Formula  Symmetry  System  measured  Functional  Remark  Result
GeSb2S7  P1  -  -  r2SCAN+rVV10  -  formation energy -0.24 eV per atom
Y5Si2  P21/m  -  -  DFT (r2SCAN)  -  formation energy -0.43 eV per atom
(110)-oriented Na2SrSnSe4 surface  I-42m  -  -  r2SCAN+rVV10  -  surface energy 0.37 J/m²
YIn3O3  I4132  -  -  DFT (r2SCAN)  -  net magnetic moment 0.00 μB per atom
Fe(OH)Br  C2/m  -  -  r2SCAN+U+rVV10  -  formation energy -1.14 eV per atom
CuTiSbS4  Pnma  -  -  r2SCAN+rVV10  -  density 4.12 g/cm³; energy above competing phases 51 meV/atom; cohesive energy 4.25 eV/atom; states at Fermi level 0.29 per eV per atom
Ti4Co6Rh2In3Ga  R-3m  double counting: fixed, bands: r2scan, kelvin: 600  -  r2SCAN+DMFT at 600 K with a fixed double counting, paramagnetic  -  paramagnet's gap by DMFT 0.0 eV; paramagnet's largest lasting local moment along one axis by DMFT 0.50 μB; largest instantaneous local moment along one axis by DMFT 1.55 μB
MoB2O6  P1  -  -  DFT (r2SCAN)  -  shear modulus 24 GPa; Young's modulus 58 GPa
ScNbF7  Cmmm  -  -  r2SCAN+rVV10  -  formation energy -3.72 eV per atom
NiPt2Zn  P4/mmm  -  -  DFT (r2SCAN)  -  density 15.67 g/cm³; energy above competing phases 18 meV/atom; cohesive energy 4.74 eV/atom; states at Fermi level 0.54 per eV per atom
(110)-oriented Mn2Ru2Al surface  I4/mmm  -  -  DFT (r2SCAN)  -  work function 4.67 eV
Li4RhBeH4  P4mm  -  -  DFT (r2SCAN)  -  formation energy -0.48 eV per atom
aragonite (CaCO3)  -  -  formation enthalpy = -1207 kJ/mol (BaCO3 type, 298 K)  DFT (r2SCAN)  -  formation energy -2.40 eV per atom
Zr2Cr3Si5  P-4m2  -  -  DFT (r2SCAN)  -  largest atomic moment 2.42 μB; magnetisation 0.00 T; size of the spin polarisation at Fermi level 0.00 %; lead of parallel spins over the best other order -51 meV per magnetic atom
SrGaSn5  R3m  -  -  DFT (r2SCAN)  -  formation energy -0.24 eV per atom
(110)-oriented Ni2FeSn surface  Fm-3m  -  -  DFT (r2SCAN)  -  work function 4.60 eV
Ba3ZrO5  P-4n2  -  -  DFT (r2SCAN)  -  density 5.94 g/cm³; energy above competing phases 10 meV/atom; cohesive energy 6.12 eV/atom
(310)-oriented Sc4C3 surface  I-43d  -  -  DFT (r2SCAN)  may be polar  surface energy 1.95 J/m²
IrTe3  P-31m  -  -  r2SCAN+rVV10  -  formation energy -0.23 eV per atom
Sr2YSbO6  P21/c  -  -  hybrid DFT (HSE06)  -  calculated band gap 5.78 eV
Bi4O5S  P21  -  -  r2SCAN+rVV10  -  net magnetic moment 0.00 μB per atom
Be4BP  I41/amd  -  -  DFT (r2SCAN)  -  shear modulus 134 GPa; Young's modulus 300 GPa
ReCoCu2AuGe  C2/m  -  -  DFT (r2SCAN)  -  formation energy 0.03 eV per atom
K2TaTcO5F  Cmmm  -  -  DFT (r2SCAN)  -  density 5.94 g/cm³; energy above competing phases 49 meV/atom; cohesive energy 5.60 eV/atom
Co2Pt8Be7Ga3  Pmmm  no spin  -  DFT (r2SCAN)  -  formation energy -0.63 eV per atom
PdTi4N3  P63/mmc  -  -  DFT (r2SCAN)  -  bulk modulus 234 GPa
V4Si  Cmmm  -  -  DFT (r2SCAN)  -  density 5.92 g/cm³; energy above competing phases 49 meV/atom; cohesive energy 5.04 eV/atom; states at Fermi level 1.08 per eV per atom
AlAsO4  Cmmm  -  AlAsO4 (trigonal, P3121): bulk modulus = 36 GPa  r2SCAN+rVV10  -  bulk modulus 243 GPa
V3SnC  Pm-3m  -  -  DFT (r2SCAN)  -  formation energy -0.29 eV per atom
MgAl2S4  R-3m  -  -  r2SCANh  -  net magnetic moment 0.00 μB per atom
Mg2CoWO6  C2/m  -  -  r2SCAN+U  -  formation energy -2.27 eV per atom
LaBi5O9  Cm  -  -  G0W0 from r2SCAN (with r2SCAN's spin-orbit coupling added)  -  calculated least direct gap by G0W0 with spin-orbit coupling 2.15 eV; calculated excess of the least direct gap over the band gap by G0W0 with spin-orbit coupling 0.02 eV